Simulation summary

Crystal  Symmetry  Functional  Result
Li5NBr2  #71  r2SCAN  calculated E_g^dir 2.90 eV
Ca(OH)2·H2O  Pmm2  r²SCAN+D3  calculated E_g^dir 4.00 eV
Cs2AgBi  #63  HSE06  calculated E_g^dir 1.45 eV
CsLiZnSe2  I-4m2  HSE06  calculated E_g^dir 2.98 eV
FeTiO3  Immm  r²SCAN+U  calculated E_g^dir 1.61 eV
KCdAs  P4/nmm  r2SCAN  calculated E_g^dir 0.66 eV
Zr3Te2S2Cl4  #10  HSEsol  calculated E_g^dir 1.06 eV; D_calc 3.82 g/cm^3; ΔE vs. competing phases 52 meV atom⁻¹
(PH4)(PF3)2(PO2F2)  #5  r²SCAN+rVV10  calculated E_g^dir 5.54 eV
Li2Fe5S8  #119  r2SCAN  calculated E_g^dir 0.29 eV
LiPaO3  R3c  HSE06  calculated E_g^dir 5.27 eV
rhombohedral KAsF6  -  PBE0  calculated E_g^dir 8.88 eV; D_calc 3.14 g/cm^3; ΔE vs. competing phases -232 meV atom⁻¹
CaFeVO5  #19  r2SCAN  calculated E_g^dir 0.99 eV
NaBaSb  #129  HSE06  calculated E_g^dir 1.12 eV
Fr2Se2  #189  HSE06  calculated E_g^dir 2.01 eV
Na4ZnAs2  R-3m  HSE06  calculated E_g^dir 1.38 eV
Fr2SiS3  #12  r²SCANh  calculated E_g^dir 3.99 eV; bandgap calculated with spin–orbit coupling (SOC) 3.98 eV; D_calc 4.47 g/cm^3; ΔE vs. competing phases -123 meV atom⁻¹
Li2PtF6  #162  HSE06  calculated E_g^dir 4.92 eV
Li5HF6  #1  HSE06  calculated E_g^dir 10.40 eV; D_calc 2.45 g/cm^3; ΔE vs. competing phases 54 meV atom⁻¹
Ba2TiO4  Fmm2  HSE06  calculated E_g^dir 3.82 eV
ordered Ba0.25Ca0.75Se  #221  HSE06  calculated E_g^dir 2.86 eV
RbCdIn2P3  #156  HSE06  calculated E_g^dir 1.09 eV
Rb4Na6Cd2O7  #148  r2SCAN  calculated E_g^dir 1.22 eV
SrMg2N2  #164  HSEsol  calculated E_g^dir 3.03 eV; D_calc 3.91 g/cm^3; ΔE vs. competing phases -34 meV atom⁻¹
Pb6As2S11  #147  r2SCAN  calculated E_g^dir 1.50 eV